First-principles data

tetragonal ordered Hg0.5Zn0.5Se (I-42d), at 4.5 GPa by r2SCAN -> volume 24.2 Å³ per atom